Task: estimate the DFT (HSE06) result for ilmenite-type MnNiO3 (start: HSE06).
Answer: band gap of the HSE06 run from which G0W0 starts 3.26 eV

Q: What does r2SCAN+U+rVV10 give for tetragonal AgBr4Fe (space group P-42c, No. 112)?
A: The largest atomic moment is 3.88 μB, the magnetisation is 0.00 T and the lead of parallel spins over the best other order is -8 meV per magnetic atom.

Q: What does r2SCAN+rVV10 give for tetragonal CaNPm2Tl (space group P4/mmm, No. 123) (remark: 4f levels left out)?
A: The calculated band gap is 0.00 eV.

Task: estimate the DFT-r2SCAN result for orthorhombic Ba2Sb4Ti3 (space group Ibam, No. 72).
Answer: bulk modulus 40 GPa

Task: estimate the DFT-r2SCAN result for orthorhombic Mo2N3Sc (space group Fdd2, No. 43).
Answer: formation energy -1.08 eV per atom

Task: estimate the DFT-r2SCAN result for hexagonal CoZn (space group P-6m2, No. 187).
Answer: formation energy 0.04 eV per atom

Task: estimate the DFT-HSE06 result for Zr5Se8 (space group Cm).
Answer: calculated band gap 0.00 eV

Task: estimate the r2SCAN+U result for orthorhombic CoLaO5Sr2 (space group Pmma, No. 51).
Answer: largest atomic moment 2.90 μB, magnetisation 0.00 T and lead of parallel spins over the best other order -21 meV per magnetic atom

Q: What does DFT-r2SCAN give for CaMg15Si8 (space group Pm)?
A: The shear modulus is 31 GPa and the Young's modulus is 80 GPa.

Task: estimate the r2SCAN+U, by a search for non-collinear orders result for tetragonal Ba2CoFe2O7 (space group P-42_1m, No. 113).
Answer: net moment with spins free to turn 2.91 μB per formula unit

Task: estimate the HSE06 fit to orders, Monte Carlo result for pyrochlore Gd2Mn2O7 (couplings: orders-hse06, transition: Curie, tesla: 5).
Answer: Curie temperature by the fit to orders in HSE06 65 K

Q: What does DFT-HSE06 give for Co3O2F4 (space group P42/mnm)?
A: The calculated least direct gap is 2.24 eV.